tetragonal LaMgSn2 (I-42m) / r2SCAN / shear modulus of elasticity: 37.4 GPa / Young's modulus: 92.1 GPa / Poisson ratio (ν): 0.23 / theoretical density: 6.05 g/cm3 / B: 57.4 GPa / A^U: 0.11
trigonal K3Zn2PdF9 (P-3m1) / r2SCAN / DOS effective mass m_d* of the conduction band: 3.4 m0 / N_C (300 K): 1.6e+20 cm⁻³ / separation between the lowest conduction band and the next one of the same spin: 0.14 eV / effective mass of holes: 3.2 m0 / DOS effective mass m*_DOS (holes): 7.8 m0 / effective DOS N_v (T = 300 K): 5.5e+20 cm⁻³
trigonal Y3SbTe2 (P-3m1) / r2SCAN+rVV10 / imaginary part of the interband dielectric function at 3 eV: 6.7 / imaginary part of the interband dielectric function at 5 eV: 8.9
MgTiCoRh (F-43m) / r2SCAN / mean Mg Bader volume: 4.9 Å3 / mean Ti Bader volume: 9.9 Å3 / mean Co Bader volume: 17.3 Å3 / mean Rh Bader volume: 23.4 Å3
CsPr2Ag3Te5 (Cmcm) / r2SCAN+rVV10 / formation energy from the elements: -1.07 eV/atom
orthorhombic Y3Zn3Si (Imm2) / r2SCAN / Y 4d partial density of states at the Fermi level per eV per Y atom: 1.17 / Zn 3d partial density of states at the Fermi level per eV per Zn atom: 0.016 / Si 3p partial density of states at the Fermi level per eV per Si atom: 0.17
triclinic C26H18F8N4O8 (P-1) / r2SCAN+rVV10 / conduction-band effective mass: 7.20 m0
trigonal HfTiCAs (P-3m1) / r2SCAN / elastic tensor component C11: 272 GPa / elastic tensor component C12: 108 GPa / elastic tensor component C13: 134 GPa / elastic tensor component C33: 325 GPa / elastic tensor component C44: 154 GPa / elastic tensor component C14: -13.9 GPa